monoclinic NbOBrF₂ (Pc)
functional: r2SCAN+rVV10
computed difference between the minimum direct gap and the fundamental band gap of the freestanding monolayer: 0.12 eV
depth of the highest occupied state below the vacuum level in an isolated layer: 8.06 eV
ΔE_vac across an isolated layer: 0.56 eV
computed bandgap difference ΔEg (isolated layer minus bulk crystal): 0.00 eV
areal magnetization of an isolated monolayer: 0 μB per nm²

hexagonal AcCl₂F (P6₃/mmc)
functional: rev-vdW-DF2
computed difference between the minimum direct gap and the fundamental band gap of the freestanding monolayer: 0.11 eV
depth of the highest occupied state below the vacuum level in an isolated layer: 8.32 eV
ΔE_vac across an isolated layer: 0.00 eV
computed bandgap difference ΔEg (isolated layer minus bulk crystal): 0.54 eV
areal magnetization of an isolated monolayer: 0 μB per nm²

tetragonal K₂MoTe₄ (I-42m)
functional: GGA-PBE
computed difference between the minimum direct gap and the fundamental band gap of the freestanding monolayer: 0.00 eV
depth of the highest occupied state below the vacuum level in an isolated layer: 5.23 eV
ΔE_vac across an isolated layer: 0.00 eV
computed bandgap difference ΔEg (isolated layer minus bulk crystal): 0.95 eV
areal magnetization of an isolated monolayer: 0 μB per nm²

tetragonal LiCu₂TaSe₄ (I-42m)
functional: vdW-DF-cx
computed difference between the minimum direct gap and the fundamental band gap of the freestanding monolayer: 0.09 eV
depth of the highest occupied state below the vacuum level in an isolated layer: 5.46 eV
ΔE_vac across an isolated layer: 0.00 eV
computed bandgap difference ΔEg (isolated layer minus bulk crystal): 0.23 eV
areal magnetization of an isolated monolayer: 0 μB per nm²

Mg(BF4)2 (P-3m1)
functional: vdW-DF-cx
computed difference between the minimum direct gap and the fundamental band gap of the freestanding monolayer: 0.00 eV
depth of the highest occupied state below the vacuum level in an isolated layer: 10.71 eV
ΔE_vac across an isolated layer: 0.00 eV
computed bandgap difference ΔEg (isolated layer minus bulk crystal): -0.35 eV
areal magnetization of an isolated monolayer: 0 μB per nm²

monoclinic LiClO₄ (lithium perchlorate) (P2₁/m)
functional: r2SCAN+rVV10
computed difference between the minimum direct gap and the fundamental band gap of the freestanding monolayer: 0.00 eV
depth of the highest occupied state below the vacuum level in an isolated layer: 8.41 eV
ΔE_vac across an isolated layer: 0.00 eV
computed bandgap difference ΔEg (isolated layer minus bulk crystal): 0.28 eV
areal magnetization of an isolated monolayer: 0 μB per nm²

LaMgSnI (P-3m1)
functional: r2SCAN+rVV10
computed difference between the minimum direct gap and the fundamental band gap of the freestanding monolayer: 0.31 eV
depth of the highest occupied state below the vacuum level in an isolated layer: 4.61 eV
ΔE_vac across an isolated layer: 0.00 eV
computed bandgap difference ΔEg (isolated layer minus bulk crystal): 0.06 eV
areal magnetization of an isolated monolayer: 0 μB per nm²

orthorhombic PdSeS (P2₁2₁2₁)
functional: r2SCAN+rVV10
computed difference between the minimum direct gap and the fundamental band gap of the freestanding monolayer: 0.24 eV
depth of the highest occupied state below the vacuum level in an isolated layer: 5.69 eV
ΔE_vac across an isolated layer: 0.00 eV
computed bandgap difference ΔEg (isolated layer minus bulk crystal): 1.43 eV
areal magnetization of an isolated monolayer: 0 μB per nm²

hexagonal ZrBr₂ (zirconium dibromide) (P6₃/mmc)
functional: r2SCAN+rVV10
computed difference between the minimum direct gap and the fundamental band gap of the freestanding monolayer: 0.65 eV
depth of the highest occupied state below the vacuum level in an isolated layer: 3.87 eV
ΔE_vac across an isolated layer: 0.00 eV
computed bandgap difference ΔEg (isolated layer minus bulk crystal): 0.28 eV
areal magnetization of an isolated monolayer: 0 μB per nm²

NaNbOCl4 (P1)
functional: rev-vdW-DF2
computed difference between the minimum direct gap and the fundamental band gap of the freestanding monolayer: 0.01 eV
depth of the highest occupied state below the vacuum level in an isolated layer: 8.17 eV
ΔE_vac across an isolated layer: 0.00 eV
computed bandgap difference ΔEg (isolated layer minus bulk crystal): 0.06 eV
areal magnetization of an isolated monolayer: 0 μB per nm²

monoclinic silicon arsenide (C2/m)
functional: r2SCAN+rVV10
computed difference between the minimum direct gap and the fundamental band gap of the freestanding monolayer: 0.13 eV
depth of the highest occupied state below the vacuum level in an isolated layer: 5.73 eV
ΔE_vac across an isolated layer: 0.00 eV
computed bandgap difference ΔEg (isolated layer minus bulk crystal): 0.85 eV
areal magnetization of an isolated monolayer: 0 μB per nm²

rhombohedral LiZrNF₂ (R3m)
functional: rev-vdW-DF2
computed difference between the minimum direct gap and the fundamental band gap of the freestanding monolayer: 0.25 eV
depth of the highest occupied state below the vacuum level in an isolated layer: 7.19 eV
ΔE_vac across an isolated layer: 1.06 eV
computed bandgap difference ΔEg (isolated layer minus bulk crystal): -0.11 eV
areal magnetization of an isolated monolayer: 0 μB per nm²

monoclinic BeGeF₄ (P2₁/m)
functional: r2SCAN+rVV10
computed difference between the minimum direct gap and the fundamental band gap of the freestanding monolayer: 0.07 eV
depth of the highest occupied state below the vacuum level in an isolated layer: 7.49 eV
ΔE_vac across an isolated layer: 0.00 eV
computed bandgap difference ΔEg (isolated layer minus bulk crystal): 0.17 eV
areal magnetization of an isolated monolayer: 0 μB per nm²

rhombohedral CsNaO (R-3m)
functional: rev-vdW-DF2
computed difference between the minimum direct gap and the fundamental band gap of the freestanding monolayer: 0.14 eV
depth of the highest occupied state below the vacuum level in an isolated layer: 2.31 eV
ΔE_vac across an isolated layer: 0.00 eV
computed bandgap difference ΔEg (isolated layer minus bulk crystal): -0.61 eV
areal magnetization of an isolated monolayer: 0 μB per nm²

rhombohedral Cd(NH₃)I₂ (R3m)
functional: optB86b-vdW
computed difference between the minimum direct gap and the fundamental band gap of the freestanding monolayer: 0.00 eV
depth of the highest occupied state below the vacuum level in an isolated layer: 5.07 eV
ΔE_vac across an isolated layer: 3.39 eV
computed bandgap difference ΔEg (isolated layer minus bulk crystal): -0.53 eV
areal magnetization of an isolated monolayer: 0 μB per nm²

Bi2Ge2Te5 (P3m1)
functional: r2SCAN+D4
computed difference between the minimum direct gap and the fundamental band gap of the freestanding monolayer: 0.09 eV
depth of the highest occupied state below the vacuum level in an isolated layer: 5.00 eV
ΔE_vac across an isolated layer: 0.63 eV
computed bandgap difference ΔEg (isolated layer minus bulk crystal): 0.19 eV
areal magnetization of an isolated monolayer: 0 μB per nm²

Tl2O (P-3m1)
functional: vdW-DF-cx
computed difference between the minimum direct gap and the fundamental band gap of the freestanding monolayer: 0.00 eV
depth of the highest occupied state below the vacuum level in an isolated layer: 4.93 eV
ΔE_vac across an isolated layer: 0.00 eV
computed bandgap difference ΔEg (isolated layer minus bulk crystal): 0.55 eV
areal magnetization of an isolated monolayer: 0 μB per nm²

tetragonal YOBr (yttrium oxybromide) (P4/nmm), orbitals: Br O Y
functional: r2SCAN+D4
computed difference between the minimum direct gap and the fundamental band gap of the freestanding monolayer: 0.00 eV
depth of the highest occupied state below the vacuum level in an isolated layer: 7.58 eV
ΔE_vac across an isolated layer: 0.00 eV
computed bandgap difference ΔEg (isolated layer minus bulk crystal): 0.35 eV
areal magnetization of an isolated monolayer: 0 μB per nm²

tetragonal HgGa₂Te₄ (mercury gallium telluride) (I-42m)
functional: r2SCAN+rVV10
computed difference between the minimum direct gap and the fundamental band gap of the freestanding monolayer: 0.00 eV
depth of the highest occupied state below the vacuum level in an isolated layer: 5.23 eV
ΔE_vac across an isolated layer: 0.00 eV
computed bandgap difference ΔEg (isolated layer minus bulk crystal): 0.34 eV
areal magnetization of an isolated monolayer: 0 μB per nm²

orthorhombic As₂SeS₂ (Cmc2₁)
functional: r2SCAN+rVV10
computed difference between the minimum direct gap and the fundamental band gap of the freestanding monolayer: 0.09 eV
depth of the highest occupied state below the vacuum level in an isolated layer: 6.00 eV
ΔE_vac across an isolated layer: 1.08 eV
computed bandgap difference ΔEg (isolated layer minus bulk crystal): 1.06 eV
areal magnetization of an isolated monolayer: 0 μB per nm²

monoclinic LiCdI₃ (Pm)
functional: r2SCAN+rVV10
computed difference between the minimum direct gap and the fundamental band gap of the freestanding monolayer: 0.00 eV
depth of the highest occupied state below the vacuum level in an isolated layer: 6.43 eV
ΔE_vac across an isolated layer: 1.11 eV
computed bandgap difference ΔEg (isolated layer minus bulk crystal): -0.12 eV
areal magnetization of an isolated monolayer: 0 μB per nm²

monoclinic P₅Te (C2/m)
functional: r2SCAN+rVV10
computed difference between the minimum direct gap and the fundamental band gap of the freestanding monolayer: 0.32 eV
depth of the highest occupied state below the vacuum level in an isolated layer: 4.79 eV
ΔE_vac across an isolated layer: 0.00 eV
computed bandgap difference ΔEg (isolated layer minus bulk crystal): 0.71 eV
areal magnetization of an isolated monolayer: 0 μB per nm²

hexagonal LiBiPoI₂ (P6₃mc)
functional: optB86b-vdW
computed difference between the minimum direct gap and the fundamental band gap of the freestanding monolayer: 0.04 eV
depth of the highest occupied state below the vacuum level in an isolated layer: 6.10 eV
ΔE_vac across an isolated layer: 1.62 eV
computed bandgap difference ΔEg (isolated layer minus bulk crystal): 0.24 eV
areal magnetization of an isolated monolayer: 0 μB per nm²

monoclinic CsRbO (C2/m), orbitals: Cs O Rb
functional: r2SCAN+rVV10
computed difference between the minimum direct gap and the fundamental band gap of the freestanding monolayer: 0.01 eV
depth of the highest occupied state below the vacuum level in an isolated layer: 1.61 eV
ΔE_vac across an isolated layer: 0.00 eV
computed bandgap difference ΔEg (isolated layer minus bulk crystal): -0.67 eV
areal magnetization of an isolated monolayer: 0 μB per nm²

triclinic Sn₂P₂S₆ (tin hypothiodiphosphate) (P-1)
functional: r2SCAN+rVV10
computed difference between the minimum direct gap and the fundamental band gap of the freestanding monolayer: 0.16 eV
depth of the highest occupied state below the vacuum level in an isolated layer: 6.24 eV
ΔE_vac across an isolated layer: 0.00 eV
computed bandgap difference ΔEg (isolated layer minus bulk crystal): 0.25 eV
areal magnetization of an isolated monolayer: 0 μB per nm²

α-zirconium nitride iodide
functional: r2SCAN+D3
computed difference between the minimum direct gap and the fundamental band gap of the freestanding monolayer: 0.00 eV
depth of the highest occupied state below the vacuum level in an isolated layer: 6.19 eV
ΔE_vac across an isolated layer: 0.00 eV
computed bandgap difference ΔEg (isolated layer minus bulk crystal): 0.09 eV
areal magnetization of an isolated monolayer: 0 μB per nm²

orthorhombic AlOBr (aluminium oxybromide) (Pca2₁)
functional: rev-vdW-DF2
computed difference between the minimum direct gap and the fundamental band gap of the freestanding monolayer: 0.02 eV
depth of the highest occupied state below the vacuum level in an isolated layer: 7.01 eV
ΔE_vac across an isolated layer: 0.00 eV
computed bandgap difference ΔEg (isolated layer minus bulk crystal): 0.29 eV
areal magnetization of an isolated monolayer: 0 μB per nm²

GaAsTe (P21)
functional: rev-vdW-DF2
computed difference between the minimum direct gap and the fundamental band gap of the freestanding monolayer: 0.46 eV
depth of the highest occupied state below the vacuum level in an isolated layer: 5.39 eV
ΔE_vac across an isolated layer: 0.00 eV
computed bandgap difference ΔEg (isolated layer minus bulk crystal): 0.58 eV
areal magnetization of an isolated monolayer: 0 μB per nm²

rhombohedral Si₂O₃ClF (R3m)
functional: r2SCAN+rVV10
computed difference between the minimum direct gap and the fundamental band gap of the freestanding monolayer: 0.04 eV
depth of the highest occupied state below the vacuum level in an isolated layer: 8.66 eV
ΔE_vac across an isolated layer: 0.54 eV
computed bandgap difference ΔEg (isolated layer minus bulk crystal): 0.56 eV
areal magnetization of an isolated monolayer: 0 μB per nm²

rhombohedral AlAsO₃ (aluminum arsenite) (R-3)
functional: r2SCAN+rVV10
computed difference between the minimum direct gap and the fundamental band gap of the freestanding monolayer: 0.44 eV
depth of the highest occupied state below the vacuum level in an isolated layer: 6.15 eV
ΔE_vac across an isolated layer: 0.00 eV
computed bandgap difference ΔEg (isolated layer minus bulk crystal): 1.00 eV
areal magnetization of an isolated monolayer: 0 μB per nm²

SbAsP2Se6 (P1)
functional: vdW-DF-cx
computed difference between the minimum direct gap and the fundamental band gap of the freestanding monolayer: 0.26 eV
depth of the highest occupied state below the vacuum level in an isolated layer: 5.34 eV
ΔE_vac across an isolated layer: 0.17 eV
computed bandgap difference ΔEg (isolated layer minus bulk crystal): 1.30 eV
areal magnetization of an isolated monolayer: 0 μB per nm²

tetragonal ZrH₄Si₂O₄ (P-4m2)
functional: r2SCAN+D4
computed difference between the minimum direct gap and the fundamental band gap of the freestanding monolayer: 0.02 eV
depth of the highest occupied state below the vacuum level in an isolated layer: 7.39 eV
ΔE_vac across an isolated layer: 0.00 eV
computed bandgap difference ΔEg (isolated layer minus bulk crystal): 0.31 eV
areal magnetization of an isolated monolayer: 0 μB per nm²